beta-SiC, silicon-site gold, neutral, 3 unpaired electrons by HSE06 (partly with r²SCAN force constants) + T-matrix and Boltzmann transport (remark: the same calculation in r2SCAN missed its lab check; leaves out scattering by the defect's spin or reorientation; from a small supercell, whose images affect the defect strongly) -> lattice thermal conductivity at 300 K (1e17 defects/cm³) 537 W/(m K), lattice thermal conductivity at 300 K (1e18 defects/cm³) 513 W/(m K), lattice thermal conductivity at 300 K (1e19 defects/cm³) 404 W/(m K), lattice thermal conductivity at 300 K (1e20 defects/cm³) 176 W/(m K)